Crystal  Symmetry  Method  Result
InGa2Al2  P4/mbm, no. 127  r²SCAN  electric field gradient Vzz at In -8.89 ×10²¹ V/m²; electric field gradient asymmetry η at the indium nucleus 0.00; modulus of the indium nuclear quadrupole coupling e²Qq/h 166 MHz; frequency of the uppermost In NQR line 27.7 MHz; electric field gradient Vzz at Ga -5.02 ×10²¹ V/m²; electric field gradient asymmetry η at the gallium nucleus 0.09
C6H14AgClN2O4  P21/m  r²SCAN+rVV10  electric field gradient Vzz at Ag -25.4 ×10²¹ V/m²; electric field gradient asymmetry η at the silver nucleus 0.22; electric field gradient Vzz at N -5.37 ×10²¹ V/m²; electric field gradient asymmetry η at the nitrogen nucleus 0.35; modulus of the nitrogen nuclear quadrupole coupling e²Qq/h 2.65 MHz; frequency of the uppermost N NQR line 2.22 MHz